compound	space group	system	method	result
Fe₂Gd₂I	P6̄m2	-	DFT-r2SCAN	formation enthalpy -0.44 eV atom⁻¹
VO3 (threefold site) adjacent to Sc in HfO₂ with Δμ(O) = −3 eV	-	-	r2SCAN (Freysoldt)	thermodynamic trap depth for the first electron 1.49 eV; structural relaxation energy associated with the first electron 1.06 eV; binding energy (BE) 0.863 eV
CeBC	C2/m	-	r2SCAN+rVV10	D_calc 6.35 g/cm3; cohesive energy (E_coh) 6.61 eV atom⁻¹; DOS(EF) 0.678 per eV per atom
YB₃O₆	Ibam	-	DFT-r2SCAN	calculated Eg^dir 5.86 eV
Si: silicon with 2 O added, structure 8aab91	-	-	PBEsol	relative energy (starting structure = 0) -0.69 eV
CdBa	Pm3̄m	-	r2SCAN+rVV10	net magnetization 0.00 Bohr magnetons per atom
BaSnN2	I-42d	-	DFT-HSE06	calculated electronic band gap 2.51 eV
+1% strained surface with F–Si(O)–Si–CH₃ dimers	-	-	DFT-PBE	strain and crowding energy E_strain+crowding 0.87 eV per dimer; ionization energy 5.03 eV
ThTeO₄	P2₁/c	-	r2SCAN+D4	formation enthalpy -2.65 eV atom⁻¹
Pt2HgIn	P4/mmm	-	DFT-PBE	D_calc 16.15 g/cm3; cohesive energy (E_coh) 3.57 eV atom⁻¹; DOS(EF) 0.30 per eV per atom
alpha-NaAlO2	R-3m	-	DFT-HSE06	calculated Eg^dir 6.90 eV
NiErC₂	Amm2	(111) surface	PET-MAD, on a structure that it relaxed and DFT didn't	adsorption energy of atomic nitrogen with the structure optimized and evaluated by a machine-learning potential -1.06 eV